Simulation summary

| Compound | Case | Method | Remark | Result |
|---|---|---|---|---|
| wz-CoO(0001) with 5.7 bridging OH nm⁻², as a model of the native oxide on cobalt | reaction [C2H5O]* + Hf(NMe2)4 → NMe2* + [C2H5O]Hf(NMe2)3 (Hf(NMe2)4 = tetrakis(dimethylamido)hafnium) at a full inhibitor layer of ethanol (bound by EtOH + OH* → C2H5O* + H2O; 5.7 per nm²), lateral cell area 1.40 nm², under 10 Pa of gas | transition-state theory on rev-vdW-DF2//r2SCAN+rVV10 | not checked against measurements; an unconfirmed saddle; this method nearly closes the oxide's gap; with estimated vibrations | Arrhenius activation energy at 250 °C, relative to the adsorbed state 2.23 eV; log10(k/s⁻¹) from the adsorbed state at 250 °C -11.6; decadic logarithm of the reaction probability per incident molecule at 250 °C -26.1 |
| bare Cu(111) surface | reaction HfCp(NMe2)3 → C11H22HfN3* + H* (by C-H scission; HfCp(NMe2)3 = (cyclopentadienyl)tris(dimethylamido)hafnium) at a full inhibitor layer of butanoic acid (bound by nPrCOOH → C4H7O2* + ½ H2; 6.1 per nm²), less one molecule per cell,, lateral cell area 1.48 nm², under 10 Pa of gas | transition-state theory on rev-vdW-DF2//r2SCAN+rVV10 | not checked against measurements; a higher saddle may lie on the way; an unconfirmed saddle; the inhibitors move aside, over an unknown barrier; with estimated vibrations | Arrhenius activation energy at 250 °C, relative to the adsorbed state 2.95 eV; log10(k/s⁻¹) from the adsorbed state at 250 °C -15.7; decadic logarithm of the reaction probability per incident molecule at 250 °C -30.9 |
| bare TiN(100) | reaction Mo(CO)6 → Mo(CO)5* + CO*, 1.16 nm² cell, gas at 10 Pa | transition-state theory on rev-vdW-DF2//r2SCAN+rVV10 | this method missed its lab check on sticking probabilities; a higher saddle may lie on the way; an unconfirmed saddle | Arrhenius activation energy at 250 °C, relative to the adsorbed state 0.52 eV; log10(k/s⁻¹) from the adsorbed state at 250 °C 8.7; log10 of the back-reaction rate constant in s⁻¹ at 250 °C 2.0; log10 of the forward turnover frequency in s⁻¹ at 250 °C, neglecting the reverse reaction 3.4 |
| non-crystalline HfO2 with 6.7 surface OH groups per square nanometer | reaction [C4H10O3Si]H* + Hf(NMe2)4 → [C4H10O3Si]Hf(NMe2)3* + HNMe2 (Hf(NMe2)4 = tetrakis(dimethylamido)hafnium) at a full inhibitor layer of butyltrihydroxysilane (bound by Si(nBu)(OH)3 + OH* → SiC4H11O3* + H2O; 4.2 per nm²), less one molecule per cell,, lateral cell area 1.19 nm², under 10 Pa of gas | transition-state theory on HSE06-D3(BJ)//r2SCAN+rVV10 | not checked against measurements; one patch of a glass that a learned potential made; the reference layer relaxed to a lower form; with estimated vibrations | Arrhenius activation energy at 250 °C, relative to the adsorbed state 0.14 eV; log10(k/s⁻¹) from the adsorbed state at 250 °C 9.0; log10 of the back-reaction rate constant in s⁻¹ at 250 °C 7.3; decadic logarithm of the reaction probability per incident molecule at 250 °C -1.8 |
| non-crystalline SiO2 with 4.1 surface OH groups per square nanometer | reaction O-H* + MoO2Cl2 → O-MoO2Cl* + HCl at a full inhibitor layer of octylphosphonic acid (bound by OctPO3H2 + OH* → PC8H18O3* + H2O; 4.1 per nm²), less one molecule per cell,, lateral cell area 1.45 nm², under 10 Pa of gas | transition-state theory on ωB97M-V//r2SCAN+rVV10 | not checked against measurements; from a constrained structure, not a true saddle; one patch of a glass that a learned potential made; the reference layer relaxed to a lower form; the slab has a lower form; the top may be a constrained point on the way into the layer; with estimated vibrations | Arrhenius activation energy at 400 °C, relative to the adsorbed state 0.19 eV; log10(k/s⁻¹) from the adsorbed state at 400 °C 10.7; log10 of the back-reaction rate constant in s⁻¹ at 400 °C 9.9; decadic logarithm of the reaction probability per incident molecule at 400 °C -3.5 |
| bare W(110) surface | reaction Hf(NMe2)4 → C8H23HfN4* + H* (by C-H scission; Hf(NMe2)4 = tetrakis(dimethylamido)hafnium) at a full inhibitor layer of pinacolborane (bound by HBpin → BC6H12O2* + ½ H2; 2.7 per nm²), less one molecule per cell,, lateral cell area 1.48 nm², under 10 Pa of gas | transition-state theory on optB88-vdW//r2SCAN+rVV10 | not checked against measurements; with estimated vibrations | Arrhenius activation energy at 250 °C, relative to the adsorbed state 0.65 eV; log10(k/s⁻¹) from the adsorbed state at 250 °C 2.3; decadic logarithm of the reaction probability per incident molecule at 250 °C -4.7 |
| amorphous MoO3 surface bearing 4.1 OH groups per square nanometer, a model of the native oxide on Mo metal | reaction Ru(EtCp)2 → C14H17Ru* + H* (by C-H scission; Ru(EtCp)2 = bis(ethylcyclopentadienyl)ruthenium) at a full inhibitor layer of bis(dimethylamino)dimethylsilane (bound by SiMe2(NMe2)2 + H* → SiC4H12N* + C2H7N; 2.0 per nm²), lateral cell area 1.46 nm², under 10 Pa of gas | transition-state theory on HSE06-D3(BJ)//r2SCAN+rVV10 | not checked against measurements; a structure isn't fully relaxed; from a constrained structure, not a true saddle; its electronic state is in doubt; one patch of a glass that a learned potential made; with estimated vibrations | Arrhenius activation energy at 250 °C, relative to the adsorbed state 2.10 eV; log10(k/s⁻¹) from the adsorbed state at 250 °C -6.6; log10 of the back-reaction rate constant in s⁻¹ at 250 °C -2.5; log10 of the forward turnover frequency in s⁻¹ at 250 °C, neglecting the reverse reaction -14.0 |
| bare Mo(110) surface | reaction MoCp2H2 → MoH(C5H5)2* + H* (MoCp2H2 = bis(cyclopentadienyl)dihydridomolybdenum) at a full inhibitor layer of acetic acid (bound by AcOH → C2H3O* + O* + ½ H2; 3.9 per nm²), lateral cell area 1.54 nm², under 10 Pa of gas | transition-state theory on optB88-vdW//r2SCAN+rVV10 | not checked against measurements; a higher saddle may lie on the way; a spectator ligand has slipped on or left its metal; with estimated vibrations | Arrhenius activation energy at 250 °C, relative to the adsorbed state 0.62 eV; log10(k/s⁻¹) from the adsorbed state at 250 °C 5.7 |
| β-Si3N4(0001) with 6.0 OH and 6.0 NH per nm², carrying the product of O-H* + MoCp2H2 → O-MoH(C5H5)2* + H2 | reaction MoH(C5H5)2* + H2 → MoH2(C5H5)2* + H* (with that H on an atom that held the fragment, and then MoC10H12 leaves to the gas), lateral cell area 1.50 nm², under 10 Pa of gas | transition-state theory on optB88-vdW//r2SCAN+rVV10 | not checked against measurements; the slab has a lower form | Arrhenius activation energy at 250 °C, relative to the adsorbed state 1.37 eV; log10(k/s⁻¹) from the adsorbed state at 250 °C -2.7; log10 of the back-reaction rate constant in s⁻¹ at 250 °C -0.1; E_A (Arrhenius) for volatile product desorption at 250 °C 0.90 eV; log10 of the first-order rate constant for desorption of the gaseous product in s⁻¹ at 250 °C 9.7; decadic logarithm of the reaction probability per incident molecule at 250 °C -15.1 |
| bare Ru(10-10) surface | reaction Ru(EtCp)2 → C14H17Ru* + H* (by C-H scission; Ru(EtCp)2 = bis(ethylcyclopentadienyl)ruthenium) at a full inhibitor layer of aniline (bound by aniline → C6H6N* + ½ H2; 3.3 per nm²), less one molecule per cell,, lateral cell area 0.92 nm², under 10 Pa of gas | transition-state theory on optB88-vdW//r2SCAN+rVV10 | not checked against measurements; crowded by its periodic images; its electronic state is in doubt; r2SCAN+rVV10's magnetism here may be an artefact; with estimated vibrations | Arrhenius activation energy at 250 °C, relative to the adsorbed state 0.34 eV; log10(k/s⁻¹) from the adsorbed state at 250 °C 10.3 |
| non-crystalline Al2O3 with 7.2 surface OH groups per square nanometer | reaction [C8H17O3P]H* + MoO2Cl2 → [C8H17O3P]MoO2Cl* + HCl at a full inhibitor layer of octylphosphonic acid (bound by OctPO3H2 → OctPO3H2*; 4.5 per nm²), less one molecule per cell,, lateral cell area 1.11 nm², under 10 Pa of gas | transition-state theory on r2SCAN+rVV10 | not checked against measurements; from a constrained structure, not a true saddle; one patch of a glass that a learned potential made; the products lie above the transition state; the reference layer relaxed to a lower form; the slab has a lower form; with estimated vibrations | Arrhenius activation energy at 400 °C, relative to the adsorbed state 0.51 eV; base-10 logarithm of the Arrhenius A factor for reaction from the adsorbed precursor state in s⁻¹ at 400 °C 13.2; log10(k/s⁻¹) from the adsorbed state at 400 °C 9.4; decadic logarithm of the reaction probability per incident molecule at 400 °C -3.0 |
| non-crystalline InGaZnO4 with 6.9 surface OH groups per square nanometer | reaction O-H* + Ru(tmm)(CO)3 → O-Ru(CO)3(tmm·H)* (Ru(tmm)(CO)3 = tricarbonyl(trimethylenemethane)ruthenium) at a full inhibitor layer of aniline (bound by aniline + OH* → C6H6N* + H2O; 4.3 per nm²), lateral cell area 1.16 nm², under 10 Pa of gas | transition-state theory on HSE06-D3(BJ)//r2SCAN+rVV10 | not checked against measurements; from a constrained structure, not a true saddle; one patch of a glass that a learned potential made; the slab has a lower form; with estimated vibrations | Arrhenius activation energy at 250 °C, relative to the adsorbed state 3.77 eV; log10(k/s⁻¹) from the adsorbed state at 250 °C -23.5; decadic logarithm of the reaction probability per incident molecule at 250 °C -36.8 |